GW (G0W0@PBE) gives diamond cubic elemental silicon (Fd-3m) a calculated band gap of 1.1 eV. Experimentally, it has a band gap of 1.12 eV (adamantine, 300 K).
PBEsol gives BaAl2ZrO6 (P4/mmm) a formation energy per atom of -3.0 eV/atom.